Calculated properties

Task: estimate the r²SCAN result for CuZrY [C2/m].
Answer: D(E_F) 1.00 per eV per atom

Q: What does r2SCAN + SOC give for BiAlPt2Hf2 [I-42d]?
A: The valence-band spin splitting Δ_v is 24 meV, the VB spin-splitting coefficient α is 0.15 eV Å, the conduction band spin-splitting energy is 25 meV and the conduction-band spin-splitting coefficient α is 0.43 eV Å.